Simulation summary

compound  case  functional  remark  result
pristine (101) facet of anatase TiO2  Cl atom (bonded to Zr) of intact adsorbed ZrCl4, at a coverage of 0.86/nm²  r2SCAN ΔSCF on r2SCAN+rVV10 geometries  its lab check passed, but had no case like this  Cl 2p3/2 core ionization energy (relative to the vacuum level of the surface with no adsorbate, calibrated using one experimental peak) 203.42 eV
bare Co(0001)  Cl atom (in Cl3OW; bonded to W) of reacted WOCl4 (split into Cl3OW (on Co) and Cl (on Co)), coverage 1.19 per nm²  PBEsol ΔSCF on r2SCAN+rVV10 geometries  its lab check passed, but had no case like this; other products may be lower  Cl 2p3/2 core-level binding energy (CLBE, Fermi-level reference, aligned to one measured peak) 198.36 eV
clean (010)-oriented NiSi surface (Pnma convention, b shorter than a and c)  Cl atom (bonded to Si) of intact adsorbed SiMe2Cl2, at a coverage of 0.89/nm²  r2SCAN ΔSCF on r2SCAN+rVV10 geometries  its lab check passed, but had no case like this; the thin slab distorts; the surface is metastable, as it has a lower form; at best metastable, as a reacted form is lower  Cl 2p3/2 core-level binding energy (CLBE, Fermi-level reference, aligned to one measured peak) 200.41 eV
bare Mo(110) surface  Cl atom (in Cl2W; bonded to W, and to 3 Mo of the surface) of reacted WCl6 (split into Cl2W (on Mo) and 4 × Cl (on Mo)), at a coverage of 0.89/nm²  PBEsol ΔSCF on r2SCAN+rVV10 geometries  its lab check passed, but had no case like this; other products may be lower  Cl 2p3/2 core-level binding energy (CLBE, Fermi-level reference, aligned to one measured peak) 199.88 eV
hydroxylated w-ZnO(10-10), 3.0 OH_t + 3.0 OH_b + 3.0 H2O per nm²  Cl atom (in ClH2Si; bonded to Si) of the adsorbed product of the step O-H* + SiH2Cl2 → O-SiH2Cl* + HCl, at a coverage of 0.75/nm²  PBEsol ΔSCF on r2SCAN+rVV10 geometries  its lab check passed, but had no case like this; the product may have lower forms  Cl 2p3/2 core ionization energy (relative to the vacuum level of the surface with no adsorbate, calibrated using one experimental peak) 204.40 eV
α-cristobalite SiO2(101) surface with 4.9 single silanol groups per nm²  Cl atom (in Cl2HO3Si; bonded to Si; one of 2 alike) of the adsorbed product of the step O-SiHCl2* + O3 → O-SiCl2(OOOH)* (earlier: SiHCl3 binds at O-H and loses Cl as HCl), at a coverage of 0.61/nm²  r2SCAN ΔSCF on r2SCAN+rVV10 geometries  its lab check passed, but had no case like this; the product may have lower forms  Cl 2p3/2 core ionization energy (relative to the vacuum level of the surface with no adsorbate, calibrated using one experimental peak) 206.07 eV
(OH + H)/Ge(100)-(2×1) (one pair per dimer, all OH on one side of the row)  Cl atom (in Cl3Hf; bonded to Hf; one of 3 alike) of reacted HfCl4 (split into Cl3HHfO (with OH from the slab, on O) and Cl (on Ge)), at a coverage of 0.78/nm²  PBEsol ΔSCF on r2SCAN+rVV10 geometries  its lab check passed, but had no case like this; other products may be lower  Cl 2p3/2 core ionization energy (relative to the vacuum level of the surface with no adsorbate, calibrated using one experimental peak) 203.68 eV
a-Ta2O5 (4.7 OH/nm²)  Cl atom (in CH3AlCl; bonded to Al; accepting an H bond from O) of the adsorbed product of the step O-H* + AlMe2Cl → O-AlMeCl* + CH4, at a coverage of 0.79/nm²  r2SCAN ΔSCF on r2SCAN+rVV10 geometries  its lab check passed, but had no case like this; one small patch, and a learned potential made the glass; the surface is metastable, as it has a lower form; the product may have lower forms  Cl 2p3/2 core ionization energy (relative to the vacuum level of the surface with no adsorbate, calibrated using one experimental peak) 203.07 eV